{"compound": "bare Ru(0001) versus amorphous HfO2 with 6.7 OH per nm²", "system": "initial uptake of (cyclopentadienyl)tris(dimethylamido)hafnium after the inhibitor iodoethane (100 Pa; a full layer wherever it stays), precursor at 10 Pa", "method": "transition-state theory on rev-vdW-DF2//r²SCAN+rVV10 (no better than guessing on published processes)", "remark": "this method missed its lab check on sticking probabilities; first steps on ideal surfaces, not a film's selectivity; one patch of a glass that a learned potential made; this approach missed its lab check on selectivity; uptake on HfO2 is rough; uptake on Ru(0001) may be too high", "decadic logarithm of the uptake rate ratio r(Ru(0001))/r(HfO2) at 150 °C": -10.3, "decadic logarithm of the uptake rate ratio r(Ru(0001))/r(HfO2) at 250 °C": -10.4, "decadic logarithm of the uptake rate ratio r(Ru(0001))/r(HfO2) at 350 °C": -10.2}